First-principles data

1. Ti$_3$Ga$_2$N (P4$_1$32, cubic), C$_{\mathrm{N}}$, substituted fraction x = 1/4: HSE06 substitution energy 2.1 eV
2. antiperovskite Sr$_3$SnO (Pm-3m, cubic), Ca$_{\mathrm{Sr}}$, substituted fraction x = 1/24: GGA-PBEsol substitution energy -0.1 eV
3. cubic Y2O3 (Ia-3), Au substituting for Y (site 1 of 2), 1 in 16: optPBE-vdW (remark: doubtful: it includes the strain energy of another functional's geometry) substitution energy 10.6 eV
4. AlB2-type MgB2 (P6/mmm), Na substituting for Mg, 1 in 8: N12 substitution energy 2.1 eV